Simulation summary

| Formula | Symmetry | Functional | Magnetic moment [μB/atom] |
|---|---|---|---|
| Li2ReAl2 | R-3m | PBE | 0.00 |
| gallium phosphate | Imma | r²SCAN | 0.00 |
| NaPb<sub>4</sub>CuTe<sub>5</sub> | I-4 | r²SCAN | 0.00 |
| RbLiZnO<sub>2</sub> | I-4m2 | r²SCAN | 0.00 |
| LiBaBr<sub>3</sub> | Ama2 | r²SCAN | 0.00 |
| Ba<sub>2</sub>Sn<sub>2</sub>Se<sub>3</sub>S | Pm | r2SCAN+rVV10 | 0.00 |
| Cu<sub>8</sub>Zn<sub>15</sub>Te<sub>6</sub> | P-4m2 | r²SCAN | 0.00 |
| SiAsH | P3m1 | PBEsol | 0.00 |
| LuNbN<sub>2</sub> | P6<sub>3</sub>/mmc | r²SCAN | 0.00 |
| ZnNb<sub>2</sub>S<sub>4</sub> | F-43m | r²SCAN | 0.00 |
| PbLaO<sub>2</sub>Cl | I4mm | r²SCAN | 0.00 |
| UGeV2O10 | C2/c | r²SCAN | 0.00 |